When AgSbS (space group Pnma, no. 62) is calculated with SCAN+rVV10, the computed min. direct gap is 0.163 eV.

When Sc2InN3 (space group P-3m1) is calculated with evGW0@PBEsol, the computed min. direct gap is 3.327 eV.